Computed values

Calculations on N on O's site in amorphous InGaZnO4 (cooled at 3 K/ps) (at an O site originally bonded to Zn at 1.97 Å, In at 2.10 Å, In at 2.27 Å, In at 2.45 Å) with HSE06 (remark: a learned potential made the glass; not checked against measurements, and a related check on crystals missed; the RPA puts such levels lower in energy; one site in one model) yield a (+/−) charge transition level below the CBM of 0.81 eV.